Calculated properties

Crystal  Space group  Case  Theory  Remark  Result
tantalum(V) nitride (Ta3N5)  -  (001)-oriented film, thickness ~10 Å, V replacing the outermost Ta atoms  DFT-PBE  -  calculated band gap 1.0 eV
monoclinic InGa4AlN6(010)  Cm, no. 8  film thickness 14.7 Å  DFT (LDA)  -  conduction band minimum below the vacuum level 4.4 eV
orthorhombic HfSnSi2O8  Immm, no. 71  -  MACE-MPA-0 (machine-learned potential)  -  V/N 10 A^3/atom
cubic BaSr3F8  Pm-3m, no. 221  La-for-Sr substitution, substitution level 1/6  DFT-PBE  doubtful: the moment doesn't fit the electron count, so bands are partly filled on this k-mesh  total magnetization of the cell 0.854 Bohr magnetons; highest spin magnetic moment among all atomic sites 0.271 Bohr magnetons